DFT results

DFT (LDA) gives wurtzite Al0.75Sc0.25N doped with 16.7% Ga on the cation sites ((0001) film at -3% biaxial strain, one quasi-random Al28Sc12Ga8N48 cell) (remark: the same calculation in r2SCAN+rVV10 missed its lab check) an ε∞ (E ⊥ c) of 5.31 and an out-of-plane optical dielectric constant (parallel to c) of 5.54.

r2SCAN+rVV10 gives wurtzite ZnO ((0001) film at -1% biaxial strain) (remark: this method missed its lab check) an ε∞ (E ⊥ c) of 4.37 and an out-of-plane optical dielectric constant (parallel to c) of 4.49.

DFT-PBEsol gives Ga-Lu co-doped wurtzite AlN with 16.7% Ga and 16.7% Lu on the cation sites (stress-free, one quasi-random Al32Ga8Lu8N48 cell) (remark: the same calculation in r2SCAN+rVV10 missed its lab check) an ε∞ (E ⊥ c) of 5.26 and an out-of-plane optical dielectric constant (parallel to c) of 5.44.

DFT-PBEsol predicts that wurtzite GaN doped with 4.17% Y on the cation sites (stress-free, one quasi-random Ga46Y2N48 cell) (remark: the same calculation in r2SCAN+rVV10 missed its lab check) has an ε∞ (E ⊥ c) of 5.97 and an out-of-plane optical dielectric constant (parallel to c) of 6.14.

DFT-PBEsol predicts that w-AlN:Y with Y at 25% of cation sites, filling adjacent (0001) cation layers successively (stress-free, Al36Y12N48 cell) (remark: the same calculation in r2SCAN+rVV10 missed its lab check; the cell is held, and may deform if free) has an ε∞ (E ⊥ c) of 5.96 and an out-of-plane optical dielectric constant (parallel to c) of 5.46.

DFT (r2SCAN) gives wurtzite AlN with Sc on 50% of the cation sites ((0001) film at 0% biaxial strain, one quasi-random Al24Sc24N48 cell) (remark: the same calculation in r2SCAN+rVV10 missed its lab check) an ε∞ (E ⊥ c) of 5.32 and an out-of-plane optical dielectric constant (parallel to c) of 5.65.

DFT (LDA) predicts that wurtzite GaN with Ca on 8.33% of the cation sites and Si on 8.33% of the cation sites ((0001) film at +2% biaxial strain, one quasi-random Ga40Ca4Si4N48 cell) (remark: the same calculation in r2SCAN+rVV10 missed its lab check) has an ε∞ (E ⊥ c) of 5.85 and an out-of-plane optical dielectric constant (parallel to c) of 5.89.

DFT (r2SCAN) gives wurtzite AlN with Mg on 8.33% of the cation sites and Zr on 8.33% of the cation sites ((0001) film at +3% biaxial strain, one quasi-random Al40Mg4Zr4N48 cell) (remark: the same calculation in r2SCAN+rVV10 missed its lab check) an ε∞ (E ⊥ c) of 4.63 and an out-of-plane optical dielectric constant (parallel to c) of 4.85.

DFT (LDA) gives wurtzite AlN with In on 8.33% of the cation sites (stress-free, one quasi-random Al44In4N48 cell) (remark: the same calculation in r2SCAN+rVV10 missed its lab check) an ε∞ (E ⊥ c) of 4.66 and an out-of-plane optical dielectric constant (parallel to c) of 4.88.

DFT (LDA) gives Li-B co-doped wurtzite ZnO with 25% Li and 25% B on the cation sites (stress-free, one quasi-random Zn24Li12B12O48 cell) (remark: the same calculation in r2SCAN+rVV10 missed its lab check) an ε∞ (E ⊥ c) of 3.63 and an out-of-plane optical dielectric constant (parallel to c) of 3.70.

DFT-PBEsol gives wurtzite Zn0.67Mg0.33O with scandium substituted on 4.17% of cation sites and a compensating cation-vacancy concentration of 2.08% of cation sites (stress-free, one quasi-random Zn29Mg16Sc2O48 cell) (remark: the same calculation in r2SCAN+rVV10 missed its lab check) an ε∞ (E ⊥ c) of 4.00 and an out-of-plane optical dielectric constant (parallel to c) of 4.10.

r2SCAN+rVV10 gives Ca-Hf co-doped wurtzite Al0.67Sc0.33N with 2.08% Ca and 2.08% Hf on the cation sites (stress-free, one quasi-random Al30Sc16HfCaN48 cell) (remark: this method missed its lab check) an ε∞ (E ⊥ c) of 5.05 and an out-of-plane optical dielectric constant (parallel to c) of 5.30.

DFT-PBEsol gives wurtzite AlN with La on 8.33% of the cation sites ((0001) film at 0% biaxial strain, one quasi-random Al44La4N48 cell) (remark: the same calculation in r2SCAN+rVV10 missed its lab check) an ε∞ (E ⊥ c) of 5.10 and an out-of-plane optical dielectric constant (parallel to c) of 5.28.

DFT (r2SCAN) predicts that Zn-Ti co-doped wurtzite GaN with 12.5% Zn and 12.5% Ti on the cation sites (stress-free, one quasi-random Ga36Zn6Ti6N48 cell) (remark: the same calculation in r2SCAN+rVV10 missed its lab check) has an ε∞ (E ⊥ c) of 5.95 and an out-of-plane optical dielectric constant (parallel to c) of 6.25.

r2SCAN+rVV10 gives wurtzite GaN doped with 16.7% Y on the cation sites ((0001) film at -1% biaxial strain, one quasi-random Ga40Y8N48 cell) (remark: this method missed its lab check) an ε∞ (E ⊥ c) of 5.71 and an out-of-plane optical dielectric constant (parallel to c) of 5.86.

DFT-PBEsol gives wurtzite Zn0.67Mg0.33O with La on 8.33% of the cation sites and compensating vacancies on 4.17% of the cation sites (stress-free, one quasi-random Zn26Mg16La4O48 cell) (remark: the same calculation in r2SCAN+rVV10 missed its lab check) an ε∞ (E ⊥ c) of 4.06 and an out-of-plane optical dielectric constant (parallel to c) of 4.17.

r2SCAN+rVV10 predicts that wurtzite AlN with Nd on 4.17% of the cation sites (stress-free, one quasi-random Al46Nd2N48 cell) (remark: this method missed its lab check) has an ε∞ (E ⊥ c) of 4.41 and an out-of-plane optical dielectric constant (parallel to c) of 4.57.

DFT-PBEsol gives wurtzite-type AlN containing 8.33 at.% substitutional arsenic on an anion basis (stress-free, Al48N44As4 cell) (remark: the same calculation in r2SCAN+rVV10 missed its lab check) an ε∞ (E ⊥ c) of 5.14 and an out-of-plane optical dielectric constant (parallel to c) of 5.54.

DFT (r2SCAN) predicts that w-AlN:In with In at 16.7% of cation sites, filling adjacent (0001) cation layers successively (stress-free, Al40In8N48 cell) (remark: the same calculation in r2SCAN+rVV10 missed its lab check) has an ε∞ (E ⊥ c) of 4.57 and an out-of-plane optical dielectric constant (parallel to c) of 4.81.

r2SCAN+rVV10 predicts that wurtzite ZnO with Cd on 25% of the cation sites ((0001) film at +3% biaxial strain, one quasi-random Zn36Cd12O48 cell) (remark: this method missed its lab check) has an ε∞ (E ⊥ c) of 5.07 and an out-of-plane optical dielectric constant (parallel to c) of 4.93.

DFT-PBEsol gives Ca-Ti co-doped wurtzite Al0.67Sc0.33N with 4.17% Ca and 4.17% Ti on the cation sites (stress-free, one quasi-random Al28Sc16Ti2Ca2N48 cell) (remark: the same calculation in r2SCAN+rVV10 missed its lab check) an ε∞ (E ⊥ c) of 5.65 and an out-of-plane optical dielectric constant (parallel to c) of 6.00.

r2SCAN+rVV10 predicts that wurtzite GaN doped with Ca on 6.25% of cation sites and charge-compensated by vacancies on 2.08% of the N sites (stress-free, one quasi-random Ga45Ca3N47 cell) (remark: this method missed its lab check) has an ε∞ (E ⊥ c) of 5.68 and an out-of-plane optical dielectric constant (parallel to c) of 5.81.

DFT (LDA) predicts that Sr-Ti co-doped wurtzite AlN with 8.33% Sr and 8.33% Ti on the cation sites (stress-free, one quasi-random Al40Sr4Ti4N48 cell) (remark: the same calculation in r2SCAN+rVV10 missed its lab check) has an ε∞ (E ⊥ c) of 5.22 and an out-of-plane optical dielectric constant (parallel to c) of 5.51.

DFT (LDA) predicts that wurtzite Al0.75Sc0.25N with O on 12.5% of the anion sites and compensating vacancies on 4.17% of the cation sites (stress-free, one quasi-random Al34Sc12N42O6 cell) (remark: the same calculation in r2SCAN+rVV10 missed its lab check) has an ε∞ (E ⊥ c) of 4.88 and an out-of-plane optical dielectric constant (parallel to c) of 5.06.

DFT (LDA) gives wurtzite GaN with Sc on 41.7% of the cation sites ((0001) film at -3% biaxial strain, one quasi-random Ga28Sc20N48 cell) (remark: the same calculation in r2SCAN+rVV10 missed its lab check) an ε∞ (E ⊥ c) of 6.21 and an out-of-plane optical dielectric constant (parallel to c) of 6.41.

DFT (LDA) gives wurtzite AlN with Sb on 16.7% of the cation sites (stress-free, one quasi-random Al40Sb8N48 cell) (remark: the same calculation in r2SCAN+rVV10 missed its lab check; the gap is narrow, which makes responses unsure) an ε∞ (E ⊥ c) of 6.80 and an out-of-plane optical dielectric constant (parallel to c) of 8.07.

hybrid DFT (HSE06) predicts that Mg-Nb co-doped wurtzite GaN with 25% Mg and 12.5% Nb on the cation sites (stress-free, one quasi-random Ga30Mg12Nb6N48 cell) (remark: the same calculation in r2SCAN+rVV10 missed its lab check) has an ε∞ (E ⊥ c) of 5.34 and an out-of-plane optical dielectric constant (parallel to c) of 5.52.

r2SCAN+rVV10 gives wurtzite ZnO doped with 25% Sr on the cation sites (stress-free, one quasi-random Zn36Sr12O48 cell) (remark: this method missed its lab check) an ε∞ (E ⊥ c) of 4.05 and an out-of-plane optical dielectric constant (parallel to c) of 4.07.

DFT-PBEsol gives wurtzite Al0.75Sc0.25N with Mg on 8.33% of the cation sites and Ti on 8.33% of the cation sites (stress-free, one quasi-random Al28Sc12Ti4Mg4N48 cell) (remark: the same calculation in r2SCAN+rVV10 missed its lab check) an ε∞ (E ⊥ c) of 5.61 and an out-of-plane optical dielectric constant (parallel to c) of 6.04.

DFT (r2SCAN) gives wurtzite GaN doped with 16.7% La on the cation sites ((0001) film at -3% biaxial strain, one quasi-random Ga40La8N48 cell) (remark: the same calculation in r2SCAN+rVV10 missed its lab check) an ε∞ (E ⊥ c) of 6.04 and an out-of-plane optical dielectric constant (parallel to c) of 6.38.

DFT (LDA) predicts that wurtzite Al0.75Sc0.25N doped with 2.08% La on the cation sites (stress-free, one quasi-random Al35Sc12LaN48 cell) (remark: the same calculation in r2SCAN+rVV10 missed its lab check) has an ε∞ (E ⊥ c) of 5.31 and an out-of-plane optical dielectric constant (parallel to c) of 5.53.

DFT (LDA) predicts that wurtzite Al0.75Sc0.25N with zirconium substituted on 6.25% of cation sites and a compensating cation-vacancy concentration of 2.08% of cation sites ((0001) film at 0% biaxial strain, one quasi-random Al32Sc12Zr3N48 cell) (remark: the same calculation in r2SCAN+rVV10 missed its lab check) has an ε∞ (E ⊥ c) of 5.44 and an out-of-plane optical dielectric constant (parallel to c) of 5.81.